- Ru(0001), with a quarter layer of O in hcp hollows (2×2), reaction MoO2Cl2 → MoO2Cl* + Cl*, 1.01 nm² cell, gas at 10 Pa: transition-state theory on rev-vdW-DF2//r2SCAN+rVV10 (remark: this method missed its lab check on sticking probabilities; an upper limit; no saddle was found) log10 of the probability of reaction per gas-surface collision at 250 °C 0.0
- Si(100)(2×1)-Br, one Br atop each dimer atom, etch step (*Si)2(*SiBr)SiBr + HBr(g) → (*Si)(*SiBr)SiBr2 + *SiH (HBr breaking the Si-Si back bond), 1.18 nm² surface cell: ωB97M-V//r2SCAN+rVV10 (remark: not checked against measurements; other bonds change too; the product probably lies well above its usual form) reaction energy referenced to the separated reactants 0.89 eV
- gaseous MoCl5(NCO)⁺, doublet, rearranged, cation of: pentachloro(isocyanato)molybdenum: ωB97X-D3(BJ) Hirshfeld charge of the molybdenum atom 0.77 e, min. signed Hirshfeld charge on one Cl atom -0.01 e, maximum Hirshfeld atomic charge q_max(Cl) 0.13 e, spin population (Hirshfeld) of the molybdenum atom 0.75, lowest Hirshfeld spin population among the chlorine atoms 0.00, max. Hirshfeld spin on any one Cl atom 0.10
- NiAl(110) with 1.1 Br per square nanometre adsorbed on its terrace, etch step *Al + *Br → AlBr(g) (the Al is an adatom, and takes Br from the terrace), 0.92 nm² surface cell: rev-vdW-DF2//r2SCAN+rVV10 (remark: not checked against measurements; a higher saddle may lie on the way) activation energy 0.05 eV, reverse barrier height referenced to the adsorbed products 0.97 eV, highest overall barrier between any state and a later state, with the desorption step counted 2.33 eV
- Y in place of Hf paired with a vacancy of O at the 180° domain wall on (100) in polar orthorhombic (Pca21) HfO2, with the tetragonal pattern reversed and the polar layers in register, charge +1, defect at (0, 0, 0) and (0.25, -0.25, -0.25) of the non-polar parent's cell, 3-fold O site, one defect per 51 Å² of wall: PBEsol on r2SCAN+rVV10 geometries (remark: not checked against measurements; the defect changes its form as the wall passes; a layer can be half reversed, so the wall's places are only nominal; the wall slides freely from some places; the wall is held partway through a step, so it depends on the defects' spacing; uncorrected for its images' field, which can attract the wall) defect-to-DW binding energy (positive means attraction) 0.924 eV
- CNH adsorbed on the N/Ti-terminated TiN(100) surface: rev-vdW-DF2 (remark: this method missed its lab check) formation energy E_f with respect to gaseous CH4, NH3 and H2 2.77 eV
- amorphous In-Ga-Zn-O (In:Ga:Zn = 1:3:2), In atom (bonded to 6 O at 2.12 to 2.25 Å), defect-free, melt-quenched sample 3: LAK on r2SCAN geometries (remark: such values missed their lab check, which had only other elements; a learned potential made the glass) QCC C_Q for In-115 111 MHz
- an extra H atom in amorphous Cu50Zr50, in one cell, at the most stable site, with nearby atoms Zr 2.04, Zr 2.08, Zr 2.11, Zr 2.11 Å away: DFT-r2SCAN (remark: a learned potential made the glass) lowest of the three H vibrational frequencies with host atoms fixed 1037 1/cm, ν2 of H (fixed host, ν1 ≤ ν2 ≤ ν3) 1106 1/cm, ν_max of the three H modes (host fixed) 1243 1/cm
- monoclinic HfO2 (P21/c), Tc on Hf's site, net spin 1 μB at charge -2 and 0 μB at charge -3: HISS (remark: one charge is never the lowest (negative U)) ΔQ (-2/-3) 6.78 amu^½ Å, maximum atomic displacement between charge states -2 and -3 0.80 Å
- Si(001)-(2×1)-H surface with the in-plane lattice strained +1.5% from its unstrained value, reaction Sn (second layer) + Si (top layer) → Sn (top layer) + Si (second layer) (direct exchange between the top two layers; the two bonded atoms swap places directly, with no adatom or vacancy to help), 2.44 nm² surface cell: transition-state theory on HSE06-D3(BJ)//r2SCAN+rVV10 (remark: not checked against measurements) log10(k/s⁻¹) at 400 °C -7.4, log10(k/s⁻¹) at 600 °C -2.4, log10(k/s⁻¹) at 800 °C 0.8, log10(k/s⁻¹) at 1000 °C 2.9
- Ir(111), with a quarter layer of O in fcc hollows (2×2), Cl atom (in Cl2P; bonded to P, and to Ir of the surface) of reacted PCl3 (split into Cl2P (on Ir and O) and Cl (on Ir)), coverage 0.98 per nm²: r2SCAN ΔSCF on r2SCAN+rVV10 geometries (remark: not checked against measurements; other products may be lower) BE(Cl 2p3/2) + Φ(adsorbate-free surface) − BE(Cl 2p3/2, Cl bonded to P in PCl3 gas) -1.81 eV, Cl 2p3/2 XPS shift due to initial-state effects, relative to P-bound Cl in PCl3 vapor, after adding the work function of the surface without adsorbate 1.06 eV, final-state contribution to the Cl 2p3/2 core-level shift relative to Cl bonded to P in gas-phase PCl3, with the work function of the adsorbate-free surface added -2.87 eV
- amorphous InGaZnO4 of low density (4.75 g/cm³), O atom (bonded to 1 In and 2 Zn; 1.58 Å from the defect) at interstitial H (charge -1; as a hydroxyl; nearest metals Ga at 2.4 Å, Zn at 2.5 Å, In at 2.5 Å, Zn at 3.0 Å and In at 3.0 Å): DFT-r2SCAN (remark: not checked against measurements; a learned potential made the glass; it may ionize in a larger cell; metals trap two of the electrons, and in HSE06 such forms are almost never as stable as charge +1; without the cell's charged background, about 0.2 eV higher per unit of positive charge; with the core hole its sign may differ) initial-state oxygen 1s core-electron binding energy minus its mean value in the film without defects 0.38 eV, initial-state O 1s core-level shift (CLS) from the same atom's binding energy in the pristine structure 0.56 eV
- Si0.75Ge0.25(001)-(2×1) at the Si in-plane lattice parameter (ε = −1.0%), otherwise clean, reaction H* + H* → H2(g) (recombinative desorption) at the two atoms of one dimer (Si-H and Ge-H), 2.36 nm² surface cell: r2SCAN+rVV10 (remark: this method missed its lab check on barriers; a higher saddle may lie on the way; one random arrangement of the alloy; other bonds change too; the surface rearranged as it relaxed) activation energy 2.02 eV, Eb,rev referenced to the adsorbed products 0.49 eV
- bare, unpassivated (110) RuAl, surface Al atom (bonded to 6 Ru and 3 Al, and to C and Co of the adsorbate; 0.1 Å below the adsorbate-free surface's top heavy atom) beside reacted Co(CO)3(NO) (split into C2CoNO3 (on Al and Ru) and CO (on Ru)), surface coverage 1.00 nm⁻²: RPBE ΔSCF on r2SCAN+rVV10 geometries (remark: its lab check passed, but had no case like this; its calibration, in a metal, may not carry over; other products may be lower) Al 2p3/2 binding energy (referenced to the Fermi level, calibrated to one measured line) 72.11 eV
- interstitial H in a non-crystalline In-Ga-Zn mixed oxide (In:Ga:Zn = 4:1:1 by moles of metal), charge +1 (hydroxyl), O–In bond lengths 2.12 and 2.20 Å, H to next O 1.7 Å: DFT-r2SCAN (remark: a learned potential made the glass; this method's wavenumbers just missed their lab check) harmonic O–H stretch wavenumber 3211 1/cm, O-H bond length 0.989 Å, Bader atomic charge of H 0.62 e
- anatase polymorph of TiO2 with 1 Al and 1 V incorporated substitutionally at Ti sites for every 16 formula units, most stable arrangement identified, P1 cell fully relaxed at 0 GPa, ideal anatase axis convention with a ≤ b: PBEsol on r2SCAN+rVV10 geometries (remark: this method missed its lab check) clamped-ion permittivity ε∞,a 6.76, high-frequency dielectric constant along b 6.67, electronic (ion-clamped) permittivity along c 6.27